First-principles data

1. a free-standing (100) film of 6 cation layers cut from non-polar orthorhombic (Pbcn) ZrO2, indexed on a 5.0 × 5.6 × 5.2 Å cell, in-plane lattice relaxed, with areas as cut, bare: HSE06 on r2SCAN+rVV10 geometries (remark: not checked against measurements) parent-crystal ΔE vs. bulk monoclinic (P21/c) 112.1 meV per cation
2. polar o-phase (Pca21) HfO2 (011) film with 8 layers of metal ions and vacuum on both sides, c is the polar axis, 3 O exchanged for 2 N, 1× per 37 Å² on each surface: LDA on r2SCAN+rVV10 geometries (remark: not checked against measurements) parent-crystal ΔE vs. bulk monoclinic (P21/c) 48.6 meV per cation, vacuum level offset ΔE_vac (positive polar face minus negative polar face) -1.07 eV
3. polar o-phase (Pca21) Hf0.5Zr0.5O2 (111) film with 2 layers of metal ions and vacuum on both sides, polar axis along c, alternating Hf and Zr planes, 4 H2O adsorbed per 45 Å² surface cell on each side: HSE06 on r2SCAN+rVV10 geometries (remark: not checked against measurements) parent-crystal ΔE vs. bulk monoclinic (P21/c) 66.5 meV per cation